OH-terminated amorphous SiO2 (4.1 OH nm⁻²), band of the Si-O stretch of OH bonded to Si (mixed with the motion of the slab's own bonds; one mode per cell) at the reacting site after the step O-H* + (O)2Hf(C5H5)(NMe2)* → (O)3Hf(C5H5)* + HNMe2 (earlier: HfCp(NMe2)3 binds at O-H and loses NMe2 as HNMe2, then the grafted group loses NMe2 as HNMe2 to another O-H), simulation cell of 1.5 nm² | PBEsol (remark: one small patch, and a learned potential made the glass; the product may have lower forms) | avg. bond length (stretching bonds) 1.623 Å